Cs2TiF6 (Fm-3m, No. 225), (110) facet, 6.4 Å film
functional: HISS+SOC
E_vac − E_VBM: 10.5 eV

Ti2NbAl5 (I4/mmm), Ga substituting for Al (next to 8 Al and 4 Nb), 1 in 25
functional: DFT (r2SCAN)
cell parameter a: 3.932 angstrom
cell length c: 16.42 angstrom
average of the 12 shortest interatomic distances from the doping site: 2.842 angstrom
atomic volume change ΔΩ/Ω0: -0.027 %

cubic TiS2 (Fd-3m, No. 227), Ti-site Ir, 1 in 16
functional: rMS-RPBEl
remark: doubtful: it includes the strain energy of another functional's geometry
substitutional energy: 3.7 eV

In5Al3P8 (Cm), Ge substituting for P (site 1 of 8), 1 in 16
functional: DFT (PBEsol)
remark: doubtful: the moment doesn't fit the electron count, so bands are partly filled on this k-mesh
total spin magnetic moment of the cell: 0.556 Bohr magnetons
maximum site-projected spin moment: 0.126 Bohr magnetons

W4Mo4Cr (Fmmm), (100) surface, 8.8 Å film
functional: DFT (r2SCAN)
γ_surf: 3.2 J/m2

Pb3Sn3S2Se4 (P-3m1, No. 164), Sn-site Bi (site 1 of 2), 1 in 12
functional: DFT (r2SCAN)
cell parameter a: 4.266 angstrom
cell length c: 21.00 angstrom
average of the 6 shortest interatomic distances from the doping site: 2.983 angstrom
atomic volume change ΔΩ/Ω0: 0.434 %

CoAg (P3m1, No. 156), (11-20) facet, 4.0 Å film
functional: DFT (PBEsol)
γ_surf: 1.6 J/m2

Li2SrSnSe4 (I-42m, No. 121), neutral Li interstitial, 32-atom cell, from the pure elements
functional: DFT (LDA)
remark: doubtful: it includes the strain energy of another functional's geometry
defect formation energy: -0.4 eV

Ca2Hf3O8 (C2/m, No. 12), (100) facet, 10.5 Å film
functional: HSEsol
CBM depth below vacuum: 0.6 eV

MoWPt4 (Pmmn)
functional: DFT (PBEsol)
enthalpy of formation: -0.4 eV per atom

Ag3Zn3In (P63/m, No. 176), (0001) facet, 9.3 Å film
functional: MACE-MPA-0 (machine-learned potential)
γ_surf: 0.6 J/m2

Mg3HgZn2Te6 (P3m1, No. 156), Hg-site Tl, 1 in 4
functional: DFT (r2SCAN)
remark: doubtful: the moment doesn't fit the electron count, so bands are partly filled on this k-mesh
total spin magnetic moment of the cell: 0.557 Bohr magnetons
maximum site-projected spin moment: 0.102 Bohr magnetons